Q: What does harmonic transition-state theory on RPBE//rev-vdW-DF2 give for the reaction RhO(MeCp)* → Rh(MeCp)* + O* on Rh(211)?
A: The log10 k_fwd (s⁻¹) at 200 °C is 11.7, the log10 k_fwd (s⁻¹) at 300 °C is 11.9, the log10 k_fwd (s⁻¹) at 400 °C is 12.0 and the log10 of the backward rate constant in site⁻¹ s⁻¹ at 300 °C and unit coverages is 6.5.

Task: estimate the harmonic transition-state theory on rev-vdW-DF2 result for the dissociation of adsorbed CNC(CH₃)NC into adsorbed CNC(CH₂)NC and H on Ru(0001) (remark: this method missed its lab check on barriers).
Answer: log10 k_fwd (s⁻¹) at 200 °C 4.1, log10 k_fwd (s⁻¹) at 300 °C 5.4, log10 k_fwd (s⁻¹) at 400 °C 6.3 and log10 of the backward rate constant in site⁻¹ s⁻¹ at 300 °C and unit coverages 6.5

Task: estimate the harmonic transition-state theory on r2SCAN+rVV10//rev-vdW-DF2 result for the Si(CH₃)(OH)* fragmentation step giving SiCH₃* + OH* on an Mo(110) slab (remark: the same calculation in rev-vdW-DF2 missed its lab check on barriers).
Answer: log10 k_fwd (s⁻¹) at 200 °C 10.4, log10 k_fwd (s⁻¹) at 300 °C 10.9, log10 k_fwd (s⁻¹) at 400 °C 11.2 and log10 of the backward rate constant in site⁻¹ s⁻¹ at 300 °C and unit coverages 3.4

Q: What does harmonic transition-state theory on RPBE//rev-vdW-DF2 give for the reaction CF2O* → CF2* + O* on Ir(211)?
A: The log10 k_fwd (s⁻¹) at 200 °C is 2.4, the log10 k_fwd (s⁻¹) at 300 °C is 4.2, the log10 k_fwd (s⁻¹) at 400 °C is 5.4, the log10 of the backward rate constant in site⁻¹ s⁻¹ at 300 °C and unit coverages is -0.8 and the log10 of the fraction of gas-phase collisions with the surface that lead to reaction at 300 °C is -9.2.